Calculated properties

MoSeTe (space group P6̄m2, no. 187), Mo-site Nb (next to 6 Se), substituted fraction x = 1/8 | LDA (remark: doubtful: it includes the strain energy of another functional's geometry) | energy of substitution: -0.9 eV
NbInTl₄S₆ (space group Cm, no. 8) | LDA (remark: doubtful: it includes the strain energy of another functional's geometry) | formation energy: -0.6 eV per atom